Compound, Space group, System, Theory, Result, experiment
BaTiS3, P63mc, start: r²SCAN, G0W0 from r²SCAN, least direct gap by G0W0 from r2SCAN 0.85 eV; excess of the least direct gap over the band gap by G0W0 from r2SCAN 0.00 eV, "BaTiS3 (hexagonal, P63cm): band gap 0.3 eV (approximate value)"
CsBa2NpO6, P21, -, hybrid DFT (HSE06), calculated band gap 3.13 eV, -
K3Cu3Sb2, R-3m, -, r²SCAN with spin-orbit coupling, spin splitting at the valence edge in r2SCAN 0.000 meV; Rashba coefficient of the valence edge in r2SCAN 0.00 eV Å; spin splitting at the conduction edge in r2SCAN 0.000 meV; Rashba coefficient of the conduction edge in r2SCAN 0.00 eV Å; valley splitting of the valence edge in r2SCAN 0.000 meV, -
RbMoTeF5, P-1, -, r²SCAN+U, calculated band gap 1.22 eV, -
BiFeO3, P213, -, PBE+U, calculated band gap 1.79 eV, -
ErGaO3, Pnma, -, DFT (PBE), energy of formation -2.71 eV/atom, -
FePBr8, F-43m, -, DFT (PBE), density 2.70 g/cm³; energy above competing phases 34 meV/atom; cohesive energy 2.31 eV/atom, -
LiMnGeF7, P3, -, r²SCANh, band gap by r2SCANh 3.89 eV; excess of the least direct gap over the band gap by r2SCANh 0.21 eV, -
cubic CsFeO2, -, -, "r²SCAN linear response, Monte Carlo", Néel temperature by linear response 1151 K, -
YAlTeO6, P312, -, the Wannier-Mott model (on r²SCAN's masses and permittivity), binding energy of the exciton by the Wannier-Mott model 0.522 eV; radius of the exciton by the Wannier-Mott model 4.0 Å, -
Li3AgS2, R-3c, -, DFT (PBE), volume 17.4 Å³/atom, -
colquiriite-type LiCaCoF6, -, no spin, DFT (r2SCAN), calculated band gap 2.41 eV, -